Computed values

Crystal  Symmetry  Theory  Result
La2Pt3In4  Pnma  r²SCAN  La 5d electron count per atom (filled states) 2.0; occupied La 5d band centre relative to E$_F$ -2.73 eV; La 4f electron count per atom (filled states) 0.2; occupied La 4f band centre relative to E$_F$ -2.00 eV; Pt 5d electron count per atom (filled states) 9.0; occupied Pt 5d band centre relative to E$_F$ -3.30 eV
RbSnBr$_2$Cl  I4/mcm, No. 140  r2SCAN+rVV10  Rb 4p electron count per atom (filled states) 6.0; mean energy of the filled rubidium 4p states measured from the valence band edge -11.91 eV; Sn 5s electron count per atom (filled states) 1.9; mean energy of the filled tin 5s states measured from the valence band edge -6.26 eV; Sn 5p electron count per atom (filled states) 1.5; Br 4p electron count per atom (filled states) 5.5
C$_{14}$H$_{10}$N$_2$O  P$\bar{1}$, No. 2  r2SCAN+rVV10  C 2p electron count per atom (filled states) 2.8; mean energy of the filled carbon 2p states measured from the valence band edge -4.90 eV; H 1s electron count per atom (filled states) 0.7; mean energy of the filled hydrogen 1s states measured from the valence band edge -5.95 eV; O 2p electron count per atom (filled states) 4.7; mean energy of the filled oxygen 2p states measured from the valence band edge -3.02 eV
Cs$_7$Cu$_6$F$_{19}$  P2$_1$/c, No. 14  r2SCAN+U  Cs 5p electron count per atom (filled states) 6.0; mean energy of the filled cesium 5p states measured from the valence band edge -5.53 eV; Cu 3d electron count per atom (filled states) 9.1; mean energy of the filled copper 3d states measured from the valence band edge -2.73 eV; F 2p electron count per atom (filled states) 5.8; mean energy of the filled fluorine 2p states measured from the valence band edge -2.38 eV
Fe$_2$MnGa  P4/mmm, No. 123  r²SCAN  Ga 4p electron count per atom (filled states) 2.7; occupied Ga 4p band centre relative to E$_F$ -3.79 eV
Pt$_2$CoGe  Fmmm, No. 69  r²SCAN  Ge 4p electron count per atom (filled states) 2.8; occupied Ge 4p band centre relative to E$_F$ -5.46 eV
UTe2I2  C2/m  r2SCAN+rVV10  U 6d electron count per atom (filled states) 2.5; U 5f electron count per atom (filled states) 2.9; mean energy of the filled uranium 5f states measured from the valence band edge -0.42 eV; Te 5s electron count per atom (filled states) 1.8; mean energy of the filled tellurium 5s states measured from the valence band edge -10.46 eV; Te 5p electron count per atom (filled states) 4.1
CaPtAl$_{11}$  C2/m, No. 12  r²SCAN  Pt 5d electron count per atom (filled states) 9.0; occupied Pt 5d band centre relative to E$_F$ -4.91 eV; Al 3p electron count per atom (filled states) 2.2; occupied Al 3p band centre relative to E$_F$ -4.39 eV
Sr$_2$Cu$_4$GaSn$_3$  P$\bar{4}$m2, No. 115  r²SCAN  Cu 3d electron count per atom (filled states) 9.7; occupied Cu 3d band centre relative to E$_F$ -3.18 eV; Ga 4s electron count per atom (filled states) 1.5; occupied Ga 4s band centre relative to E$_F$ -5.93 eV; Ga 4p electron count per atom (filled states) 2.5; occupied Ga 4p band centre relative to E$_F$ -2.67 eV
Ca$_2$ZnCrN$_4$  Pmn2$_1$, No. 31  r²SCAN  Zn 3d electron count per atom (filled states) 9.9; mean energy of the filled zinc 3d states measured from the valence band edge -6.31 eV; Cr 3d electron count per atom (filled states) 4.2; mean energy of the filled chromium 3d states measured from the valence band edge -3.59 eV; N 2p electron count per atom (filled states) 4.4; mean energy of the filled nitrogen 2p states measured from the valence band edge -2.45 eV
LaNi2Ag3  P6/mmm  r²SCAN  Ag 4d electron count per atom (filled states) 9.8; occupied Ag 4d band centre relative to E$_F$ -5.21 eV
C$_{13}$H$_{20}$O$_6$S  P$\bar{1}$, No. 2  r2SCAN+rVV10  C 2p electron count per atom (filled states) 2.8; mean energy of the filled carbon 2p states measured from the valence band edge -4.57 eV; H 1s electron count per atom (filled states) 0.7; mean energy of the filled hydrogen 1s states measured from the valence band edge -4.99 eV; O 2p electron count per atom (filled states) 4.7; mean energy of the filled oxygen 2p states measured from the valence band edge -3.43 eV